At the HSE06@PBE level, Sn2PtS5Se (P3m1) (+1% uniaxial strain along [0001]) shows a calculated minimum direct band gap of 2.004 eV. At the DFT (PBEsol) level, hafnium niobium oxide (Hf₂NbO₆) (P3̄m1, trigonal) (under uniaxial strain of +0.75% in the [11̄00] direction) shows a unit-cell parameter a of 3.543 Å, a unit-cell edge length c of 8.675 Å, a theoretical density of 9.663 g cm⁻³, an average nearest-neighbor distance ⟨dNN⟩ of 2.157 Å, a minimum distance from Nb to its nearest neighbors of 2.150 Å and a d_max from Nb to its first coordination shell of 2.160 Å. At the DFT (PBEsol) level, Cu₂SSe (P3m1, trigonal) (ε_biax = -2% in the (100) plane) shows a unit-cell edge length c of 16.57 Å, a theoretical density of 5.690 g cm⁻³, an average nearest-neighbor distance ⟨dNN⟩ of 2.274 Å, a minimum distance from Cu to its nearest neighbors of 2.259 Å, a d_max from Cu to its first coordination shell of 2.886 Å and a strain along the (100) plane normal of 2.704 %. According to AM05, C15 HfV₂ (ε_biax = +2% in the (001) plane) has a calculated energy gap of 0.00 eV. In experiments on unstrained HfV2 (C15 Laves (MgCu2 type), Fd-3m), the band gap is 0 eV (a metal, no gap).